DFT results

According to r2SCAN+rVV10, amorphous Se₀.₆₈Ga₀.₂₇Ge₀.₀₅ (remark: a learned potential made the glass) has a density ρ of 4.560 g cm⁻³, a Young's modulus of 25.3 GPa, a mean number of nearest neighbours of 2.90, a mean bond length of 2.419 Å and a formation energy E_f of -0.402 eV atom⁻¹.

According to r2SCAN, amorphous Ga₀.₃Ge₀.₂₆Zn₀.₂₄W₀.₂O₁.₈₁ (remark: a learned potential made the glass) has a static relative permittivity of 9.86.

According to HSE06, amorphous Al57Y36Si7 oxide (remark: a learned potential made the glass) has a calculated band gap including tail states of 5.34 eV.

According to r2SCAN+rVV10, amorphous Al₀.₄₅Si₀.₃Y₀.₂₅O₁.₆₅ (remark: a learned potential made the glass) has a density ρ of 3.466 g cm⁻³, a Young's modulus of 103 GPa, a ⟨CN_cation⟩ of 4.85, a mean bond length of 1.939 Å and a formation energy E_f of -3.31 eV atom⁻¹.